A lithium–sulfur defect pair (LiAl–SN) in AlN (aluminium nitride) (charge +2, spin 3/2, about C3v symmetry, nucleus: N with 4 Al at 1.85 to 1.90 Å, 2.95 Å from the atom with the most spin, mean of 6 alike) was studied in HSE06 (remark: the ground state is unsure), where its principal ¹⁴N hyperfine value (smallest in size) equals -0.07 MHz, its principal ¹⁴N hyperfine value (middle in size) equals -0.11 MHz, its principal ¹⁴N hyperfine value (largest in size) equals 1.15 MHz and its core-polarization part of the isotropic ¹⁴N hyperfine coupling equals -0.35 MHz. Within HSE06, a calcium–iron defect pair (CaGa–FeGa) in GaN (gallium(III) nitride) (charge 0, spin 2, about Cs symmetry, nucleus: N with 1 Fe at 1.82 Å, 2 Ga at 1.96 Å and 1 Ca at 2.28 Å, 1.82 Å from the atom with the most spin) is found to have a principal ¹⁴N hyperfine value (smallest in size) of 5.23 MHz, a principal ¹⁴N hyperfine value (middle in size) of -6.04 MHz, a principal ¹⁴N hyperfine value (largest in size) of 8.46 MHz and a core-polarization part of the isotropic ¹⁴N hyperfine coupling of 1.68 MHz.